DFT results

r²SCAN+U run on Ba2Cr2Fe4O11 in R3 finished: net spin moment = 0.0 μ_B/atom